First-principles data

formula	space group	functional	remark	I vacancy migration barrier along the lowest-energy path [eV]
tetragonal CsPb2I5	I4/mcm	r2SCAN+rVV10 (on a learned potential's structures, which DFT didn't relax again where its forces were small, with any size correction from that potential's own relaxations)	-	0.407
LiPbI3	P21/m	r2SCAN+rVV10 (on a learned potential's structures, which DFT didn't relax again where its forces were small, with any size correction from that potential's own relaxations)	here with no correction for the supercell's size	0.191